| Compound | Space group | Case | Theory | Remark | Work function φ [eV] |
|---|---|---|---|---|---|
| (10-10) Ga3 Ge2 Y3 Zn1 surface | P-62m, No. 189 | 12.2 Å film | HISS | - | 3.0 |
| Ir2In3 | - | (0001) film, about 11 Å thick, with Cd for the outermost In | HISS | - | 3.7 |
| Cu2 Sb2 Se5 | - | neutral vacant Sb site in a sheet, 36-atom cell | r2SCAN | doubtful | 5.6 |
| (110) Hf2 Ni1 Ta1 surface | P4/mmm, No. 123 | 8.8 Å film | PBEsol | - | 4.2 |
| (110) Au1 Pd4 W1 surface | Pmmm, No. 47 | 9.1 Å film | r2SCAN | - | 5.0 |
| (11-20) B4 Ca1 Nb1 surface | P6/mmm, No. 191 | 7.7 Å film | HSE12s | - | 3.5 |
| (010) Mo2 Ta1 Ti1 surface | Cmcm, No. 63 | 8.9 Å film | SOGGA | - | 4.6 |
| (10-10) Al3 Cu1 Nb2 surface | P63/mmc, No. 194 | 13.3 Å film | PBEsol | - | 4.3 |
| TaMoO4 | Cmmm | (100) surface, 3.5 Å film | BEEF-vdW | - | 6.3 |
| (11-20) Ba1 Rh1 Zn2 surface | R3m, No. 160 | 8.7 Å film | r2SCAN | - | 2.9 |
| C1 Ge2 Mo2 Y2 | - | (100)-oriented film, about 9 Å thick (on the ordered crystal's own axes), with Nb for the outermost Mo | BEEF-vdW | - | 3.6 |
| Ta4Rh5 | I4/mmm | (100) surface, 8.4 Å film | PBEsol | - | 4.3 |